Formula	Space group	Method	Remark	Mixing energy relative to ZnGa2S2Te2 and ZnGa2S2Se2 in the P1 structure [meV per atom]
ZnGa2S2TeSe	P1	LDA+U	doubtful: it includes the strain energy of another functional's geometry	5.268